Compound  Symmetry  Theory  Thermopower of the undoped material at 600 K with DOS-proportional scattering [μV/K]  Thermoelectric power for 10²⁰ electrons/cm³ at 600 K assuming a relaxation time inversely proportional to the density of states [μV/K]  Thermoelectric power for 10²⁰ holes/cm³ at 600 K in the DOS scattering model [μV/K]
yttrium antimonide (YSb)  P-6m2  Boltzmann transport with scattering in proportion to the density of states (r²SCAN's bands fitted to HSE06's, with spin-orbit coupling)  70  58  36